Computed values

r²SCAN molecular dynamics predicts that the recoil ejection of H2O from the surface of rearranged form of amorphous SiO2 with OH, then modified (added HF: 4.1 per nm²) (kick along the outward normal to the group H2O as a whole, which has no covalent bonds to the surface and whose H is outermost, 1.45 nm² cell at 0 K, one trajectory after a recoil of 1.048 eV) (remark: may be off, as the trajectory didn't conserve energy well; a learned potential made the glass) has a restoring force on H₂O at 143.8 fs of 0.10 eV/Å.